First-principles data

PET-OMat-S (machine-learned potential) predicts that C₃NbTaW (#156) has a compression modulus of 326 GPa. WC gives BaNiS₂ (#129) (ε = +2% along [001], all other strain components zero) a near-Fermi-level density of states (DOS, window half-width ≈ 0.2 eV) of 0.492 states/eV per atom, an E_strained − E_unstrained of 3.336 meV per atom and a tension-positive uniaxial stress of 2.295 GPa. GGA-PBEsol predicts that Tl2TeCl6 (Fm-3m) (-2% uniaxial strain along [001]) has a calculated energy band gap of 2.08 eV. r²SCAN gives CoNi₃Si₈ (#12) ((100) in-plane biaxial strain of +1%) a near-Fermi-level density of states (DOS, window half-width ≈ 0.4 eV) of 0.174 states/eV per atom. GGA-PBEsol predicts that Y (#225) (at 6 gigapascals) has a ρ of 5.413 g/cm^3, a mean NN distance of 3.379 angstrom and a minimum distance from Y to any other atom of 3.379 angstrom. Experiment gives Y (hcp, P63/mmc) at ambient pressure a density of 4.47 g/cm³ (293 K). PET-OMat-S (machine-learned potential) predicts that Co₃PdSi₄ (#146) has a shear modulus (VRH average) of 82.43 GPa, a polycrystalline Young's modulus (Hill) of 217.3 GPa, a second-order elastic constant C11 of 310.6 GPa, a second-order elastic constant C12 of 141.0 GPa, a second-order elastic constant C13 of 139.8 GPa and a second-order elastic constant C33 of 331.2 GPa. PW91 predicts that AlIn₂N₈Sc₅ (#156) has a CBM effective mass of 0.32 m₀. r²SCAN predicts that HfO₁₂Pb₄Sn₂Zr (#38) ((100) biaxial strain, ε∥ = +1%, ε⊥ = 0) (remark: doubtful: it includes the strain energy of another functional's geometry) has an E_strained − E_unstrained of 1.249 meV per atom.